the RPA on formation and cohesion (on r²SCAN's orbitals) gives Ag1 Ca1 Ga1 (space group P-6m2) a RPA formation energy of -0.35 eV/atom and a cohesive energy E_coh from ACFDT-RPA of 2.69 eV/atom.